Calculated properties

| formula | symmetry | method | result |
|---|---|---|---|
| SiGe | P6₃mc, hexagonal | DFT-r2SCAN | frequency of the lowest Γ-point optical mode (negative values denote imaginary frequencies) 67.58 cm^-1 |
| InAlGa2S6 | Cm | DFT-PBEsol | frequency of the lowest Γ-point optical mode (negative values denote imaginary frequencies) 65.37 cm^-1; direction-averaged optical dielectric constant 7.540; mean long-wavelength refractive index 2.746 |